First-principles data

Calculations on a (111)-oriented surface of magnesium gallium nitride (Mg6Ga2N) [Fm-3m, no. 225] (t_film = 14.9 Å) with MS-PBEl (remark: doubtful: it includes the strain energy of another functional's geometry) yield a surface energy of 0.7 J/m².
Calculations on a cadmium substitutional on indium (Cd_In) (11-fold site) in intermetallic Y2In3 [Fdd2, no. 43] (1 in every 18 substituted) with PET-OMat-S (machine-learned potential) yield a ΔE_sub of 0.3 eV.
With optB86b-vdW, we obtain for intermetallic LaAu3 [P6_3/mmc, no. 194] (remark: doubtful: it includes the strain energy of another functional's geometry) a formation energy from the elements of -0.7 eV/atom.
With LAK, we obtain for MgHg2S3 [Cmc21] a harmonic mean of the directional hole effective masses of 0.454 m_0.
Calculations on a hafnium substitutional on iridium (Hf_Ir) in honeycomb Li2IrO3 (1 in every 6 substituted) with rev-vdW-DF2 (remark: doubtful: it includes the strain energy of another functional's geometry) yield a ΔE_sub of -8.2 eV.
With LDA, we obtain for the (110) surface of Ti2NbRh3 [P4/mmm] (8.2 Å film) an E_vac − E_F of 4.5 eV.
With AM05, we obtain for barium titanium lead oxide (Ba3Ti2PbO9) [P-3m1, no. 164] a theoretical largest E_g near the Fermi energy of 1.962 eV and a theoretical gap between the highest occupied and lowest unoccupied levels of 1.962 eV.
With MACE-MPA-0 (machine-learned potential), we obtain for Fe substituting for Mo (site 2 of 2) in MoN [P63/mmc] (1 in 16) a ΔE_sub of 0.7 eV.
With PBEsol, we obtain for intermetallic Pd4AuSn [C2/m, no. 12] an incompressibility of 181 GPa.
With PBEsol+D3, we obtain for intermetallic Zn6InGa8 (0001) [R-3, no. 148] (t_film = 9.4 Å) an E_vac − E_F of 4.1 eV.
Calculations on Sn3Ge6Si14P [P1, no. 1] (two solute atoms near each other) with HSE06 (remark: doubtful: it includes the strain energy of another functional's geometry) yield an energy change ΔE on forming the pair from isolated defects of 0.570 eV.
Calculations on Hf2Nb2CN3 [P2/m, no. 10] with PBEsol (remark: without LO-TO splitting) yield a top zone-centre optical mode of 736 1/cm.
With PBEsol, we obtain for intermetallic Ba2Mg3Pt2 (110) [C2/m, no. 12] (t_film = 12.0 Å) a surface energy of 0.8 J/m².
With PBEsol, we obtain for iron aluminum silicide (Fe5Al4Si) [P4/mmm, no. 123] a mean atomic volume of 11 Å³/atom.
With r2SCAN, we obtain for a nitrogen substitutional on oxygen (N_O) in strontium iron tantalum oxide (Sr2FeTaO6) [Fm-3m, no. 225] (1 in every 24 substituted) (remark: not the ground state; doubtful: two programs disagree under PBEsol) a total magnetization of the cell of 19 μB.
As measured, ZrW2O8 (P213) has a band gap of 4.0 eV (powder). Calculations on zirconium tungsten oxide (ZrW2O8) [Pmn2_1, no. 31] with PBEsol yield a theoretical largest E_g near the Fermi energy of 3.394 eV and a theoretical gap between the highest occupied and lowest unoccupied levels of 3.394 eV.
Calculations on C14 TaV2 (10-10) (t_film = 4.4 Å) with PBEsol yield a mean density of states in a window of roughly ±0.2 eV centred on E_F of 1.618 states/eV per atom.
With HSE06, we obtain for a (100)-oriented surface of gallium aluminum nitride (GaAl4N5) [I-4, no. 82] (t_film = 7.0 Å) an average nearest-neighbor distance of 1.846 Å, a vertical distance between the film's topmost and bottommost nuclei of 6.523 Å and a minimum interatomic distance of 1.814 Å.
Calculations on intermetallic ScHf3Ir12 [P4/mmm, no. 123] with HSE06 yield a mean density of states in a window of roughly ±0.4 eV centred on E_F of 0.599 states/eV per atom.
Calculations on LaRh2CoB [P4/mmm] with PBEsol+DMFT yield a highest long-lived on-site d-electron moment in the paramagnetic (PM) phase of 0.780 μB and a highest instantaneous on-site magnetic moment of the d electrons of 1.515 μB.
With rMS-RPBEl, we obtain for Pd substituting for Cu in NbIrCu4 [F-43m] (1 in 16) a mean density of states in a window of roughly ±0.4 eV centred on E_F of 0.415 states/eV per atom.
With SOGGA, we obtain for Lu2Cu2Co2AsP3 [C2] a mean density of states in a window of roughly ±0.4 eV centred on E_F of 0.376 states/eV per atom.
With PBEsol, we obtain for the (11-20) surface of Ba2ZnAl [R3m] (4.5 Å film) a theoretical electronic band gap of 0.0 eV.
With WC, we obtain for the (100) surface of IrPdGe [P4/nmm] (5.8 Å film) (remark: doubtful: it includes the strain energy of another functional's geometry) a surface energy of 1.7 J/m².